Simulation summary

r2SCAN gives a Zn atom (with a share of the trapped electrons; neighbours O at 1.91 and 1.93 Å; nearest metal In at 2.61 Å; 1.48 Å from the defect) at an O vacancy holding one H (charge -1; as H on metal; the missing O was bonded to 2 In and 1 Ga; nearest metals Zn at 1.5 Å, In at 1.9 Å, Zn at 2.1 Å, Zn at 2.6 Å and Ga at 3.0 Å) in amorphous InGaZnO4 (cooled at 270 K/ps) (remark: such values missed their lab check; a learned potential made the glass; metals trap two of the electrons, and in HSE06 such forms are almost never as stable as charge +1; includes a lasting rearrangement of the glass) a ⁶⁷Zn C_Q of 43.3 MHz and an EFG asymmetry parameter η of 0.25.